According to HSE06//r2SCAN+rVV10, a rearranged form of fluorinated hexagonal La2O3(0001), with F, after replacing 0.8 O per nm² by 2 F each (1.20 nm² cell) has a highest occupied level of the slab's upper half (relative to vacuum) of -7.01 eV and a lowest unoccupied level of the slab's upper half (relative to vacuum) of -0.90 eV.

According to r2SCAN+rVV10, an initially bare α-Al2O3(1-102) slab carrying 8.2 adsorbed HBr per nm² (lateral cell area of 1.22 nm²) (remark: a rebuilt layer, which a real surface needn't reach) has a highest occupied level of the slab's upper half (relative to vacuum) of -7.51 eV and a lowest unoccupied level of the slab's upper half (relative to vacuum) of -3.63 eV.